Computed values

| crystal | system | method | remark | mean energy of the second-lowest majority-spin Ce f level in the conduction band (above the valence band edge) [eV] | bottom of the second-lowest majority-spin Ce f level in the conduction band (above the valence band edge) [eV] | top of the second-lowest majority-spin Ce f level in the conduction band (above the valence band edge) [eV] | filling of the second-lowest majority-spin Ce f level in the conduction band [%] | share on Ce of the second-lowest majority-spin Ce f level in the conduction band [%] |
|---|---|---|---|---|---|---|---|---|
| Zn<sub>2</sub>SnO<sub>4</sub> (P<sub>4122</sub>) with 12.5% of the Zn sites occupied by Ce (3.1×10²¹ cm⁻³) | periodic array of neutral dopants, site beside 4 O, at the undoped r2SCAN lattice, no spin-orbit coupling | TASK on r2SCAN geometries | not checked against measurements | 4.95 | 4.78 | 4.98 | 0.0 | 84 |